With rSCAN, we obtain for antifluorite Mg2Ge (Fm-3m) (remark: doubtful: it includes the strain energy of another functional's geometry) a heat of formation of -0.35 eV/atom. When Mg2Ge (Fm-3m) is measured, the formation enthalpy is -115 kJ/mol.

Calculations on BaScCuTe2Se (Cmc2_1, No. 36) with r2SCAN meta-GGA yield a heat of formation of -1.48 eV/atom.

With HSE06+D3(BJ), we obtain for Sn4TeS7 (P3m1) (remark: doubtful: it includes the strain energy of another functional's geometry) a heat of formation of -0.51 eV/atom.

Calculations on TiVS2 (P312) with SCAN (remark: doubtful: it includes the strain energy of another functional's geometry) yield a heat of formation of -1.29 eV/atom.

With RPA@r²SCAN, we obtain for LiTlO (Pmmn, No. 59) a heat of formation of -1.31 eV/atom.

With GGA-PBEsol, we obtain for SrBiO3 (C2/m) a heat of formation of -1.92 eV/atom.

With vdW-DF-cx, we obtain for CaLaBiZrO6 (R3, No. 146) (remark: doubtful: it includes the strain energy of another functional's geometry) a heat of formation of -3.01 eV/atom.

With GGA-PBEsol, we obtain for Ge3SeTe2 (P3m1, No. 156) a heat of formation of -0.14 eV/atom.

Calculations on TaNi7 (Fm-3m, No. 225) with r2SCAN meta-GGA (remark: doubtful) yield a heat of formation of -0.09 eV/atom.

Calculations on Ta3MoO8 (I4/mmm, No. 139) with r²SCAN+D3(BJ)-ATM (remark: doubtful: it includes the strain energy of another functional's geometry) yield a heat of formation of -2.48 eV/atom.

With GGA-PBEsol, we obtain for Cd5HgSTe5 (Pmm2) a heat of formation of -0.37 eV/atom.

Calculations on RbPbIBr2 (Cmc2_1, No. 36) with r2SCAN meta-GGA yield a heat of formation of -1.49 eV/atom.